Calculated properties

compound & space group & system & method & strain enthalpy (at 21% shear strain) [meV/atom] & strain enthalpy (at 24.5% shear strain) [meV/atom] & strain enthalpy (at 28% shear strain) [meV/atom] & strain enthalpy (at 31.5% shear strain) [meV/atom] & strain enthalpy (at 33.3% shear strain) [meV/atom] & strain enthalpy (at 35% shear strain) [meV/atom] \\
\hline
ZnO & P63mc & wurtzite structure, under a constant hydrostatic tension of 2 GPa, in shear on (0001) along [1-100], other stresses relaxed, stress and strain counted from the hydrostatic state & r2SCAN & 61.1 & 81.3 & 103.2 & 126.2 & 138.3 & 149.1 \\